DFT results

Crystal & Symmetry & Functional & Result \\
\hline
RbAu$_2$Tl$_2$ & C2/m, No. 12 & r2SCAN meta-GGA & density of electronic states at ε$_F$ 0.40 per eV per atom \\
In$_3$S$_4$ & Fd$\bar{3}$m, No. 227 & r2SCAN meta-GGA & In 5s partial density of states at the Fermi level per eV per In atom 0.31; In 5p partial density of states at the Fermi level per eV per In atom 0.12; S 3p partial density of states at the Fermi level per eV per S atom 0.16 \\
Pb$_2$ZrTiO$_6$ & Cm, No. 8 & r2SCAN meta-GGA & elastic stiffness C44 72.1 GPa; elastic stiffness C55 62.2 GPa; elastic stiffness C66 10.5 GPa; elastic stiffness C15 -6.6 GPa; elastic stiffness C25 8.9 GPa; elastic stiffness C35 24.8 GPa \\
MgNiRuGa & Pmmm, No. 47 & r2SCAN meta-GGA & Ni quadrupolar coupling constant C$_Q$ (absolute value) 5.61 MHz; highest nuclear quadrupole resonance frequency of nickel 3.13 MHz; V$_{zz}$(Ru) 2.49 ×10²¹ V/m²; EFG asymmetry parameter η at the Ru site 0.41; Ru quadrupolar coupling constant C$_Q$ (absolute value) 27.7 MHz; highest nuclear quadrupole resonance frequency of ruthenium 8.06 MHz \\
ZnCr$_2$O$_7$ & P2$_1$, No. 4 & r2SCAN meta-GGA & hole effective mass along the b axis 6.1 m_0; hole effective mass at 18° from the c axis 6.6 m_0; hole eff. mass (18° from bc-plane normal) 32 m_0 \\
C$_8$H$_6$BrIN$_2$O$_3$ & P$\bar{1}$, No. 2 & r²SCAN+rVV10 & Br quadrupolar coupling constant C$_Q$ (absolute value) 619 MHz; highest nuclear quadrupole resonance frequency of bromine 311 MHz \\
CrCu$_5$Ga$_2$ & P4/mmm, No. 123 & r2SCAN meta-GGA & mean Bader atomic volume of chromium 11.4 Å³; mean Bader atomic volume of copper 12.5 Å³; mean Bader atomic volume of gallium 13.7 Å³ \\
C14H11LiO4 & P-1 & r²SCAN+rVV10 & distance between the nearest hydrogen and oxygen atoms 1.01 Å; distance between the nearest hydrogen and carbon atoms 1.08 Å; distance between the nearest carbon and oxygen atoms 1.23 Å; minimum C–C interatomic distance 1.38 Å; distance between the nearest lithium and oxygen atoms 1.90 Å \\